Calculated properties

PET-OMAD-S (machine-learned potential) predicts that CdHgTe2 (space group #156) has an enthalpy of formation of -0.25 eV per atom.
When AlAs (F-43m) is measured, the formation enthalpy is -116.3 kJ/mol (cubic, 298 K). r²SCAN gives AlAs an enthalpy of formation of -0.63 eV per atom.